First-principles data

We ran HSE06 on a (11-20)-oriented surface of Ti2Ni3Cu (P-3m1) (4.1 Å thick layer) (remark: doubtful: it includes the strain energy of another functional's geometry) and found that its surface energy per unit area is 1.86 J m⁻². When a (10-11)-oriented surface of BaCaBiBr (R-3m) (9.0 Å thick layer) is calculated with PET-MAD-S 1.6 (machine-learned potential), the surface energy per unit area is 0.51 J m⁻². When a (111)-oriented surface of La6NiSn2 (Fm-3m) (17.6 Å thick layer) is calculated with r2SCAN+rVV10, the surface energy per unit area is 0.81 J m⁻². We ran HSEsol on a (110)-oriented surface of Mg2Cr2O7 (C2/m) (4.9 Å thick layer) (remark: doubtful: it includes the strain energy of another functional's geometry) and found that its surface energy per unit area is 0.61 J m⁻².